Calculated properties

1. ScMg2Ga6 [P6/mmm]: r2SCAN meta-GGA density of states at the Fermi level 0.34 per eV per atom
2. Pd3AgSb8 [R-3]: r2SCAN meta-GGA density of states at the Fermi level 0.34 per eV per atom
3. Cu3Ti4O12 [Im-3]: r2SCAN meta-GGA density of states at the Fermi level 0.24 per eV per atom
4. LaYRh2B2N2 [P4mm]: r2SCAN meta-GGA density of states at the Fermi level 0.21 per eV per atom
5. HfZr2Ir2In3 [Amm2]: r2SCAN meta-GGA density of states at the Fermi level 0.32 per eV per atom
6. Ba5Sr [Cmmm]: r2SCAN meta-GGA density of states at the Fermi level 0.97 per eV per atom
7. Sc2IrAu [P4/mmm]: r2SCAN meta-GGA density of states at the Fermi level 0.47 per eV per atom
8. YbMnGe [P-62m]: r2SCAN meta-GGA density of states at the Fermi level 1.06 per eV per atom
9. Ca4Ir6O19 [I23]: r2SCAN meta-GGA density of states at the Fermi level 0.19 per eV per atom
10. La8P3Se4F [R-3m]: r2SCAN+rVV10 density of states at the Fermi level 0.48 per eV per atom
11. ScZrGa [I4mm]: r2SCAN meta-GGA density of states at the Fermi level 0.64 per eV per atom
12. WNi5Cu2 [I4/mmm]: r2SCAN meta-GGA density of states at the Fermi level 0.84 per eV per atom